First-principles data

Within PBEsol ΔSCF on r2SCAN+rVV10 geometries, an O atom (bonded to C and Al; accepting an H bond from O; one of 2 alike) of intact adsorbed Al(OEt)3 on (101) surface of α-cristobalite SiO2 with a single-silanol density of 4.9 nm⁻² (θ = 0.61 nm⁻²) (remark: its lab check passed, but had no case like this) is found to have a core-level O 1s binding energy (from the vacuum level of the adsorbate-free surface, calibrated to one measured line) of 536.89 eV and a core-level O 1s binding-energy shift (relative to the substrate's own line) of -1.05 eV.
An O atom (bonded to C, and to Hf of the surface; one of 2 alike) of intact adsorbed Cr(CO)6 on OH-terminated m-HfO2(-111) (terminal OH: 2.3 nm⁻², bridging OH: 2.3 nm⁻²) (θ = 0.76 nm⁻²) was studied in PBEsol ΔSCF on r2SCAN+rVV10 geometries (remark: its lab check passed, but had no case like this; a bond of the surface opens), where its core-level O 1s binding energy (from the vacuum level of the adsorbate-free surface, calibrated to one measured line) equals 538.14 eV and its core-level O 1s binding-energy shift (relative to the substrate's own line) equals 2.80 eV.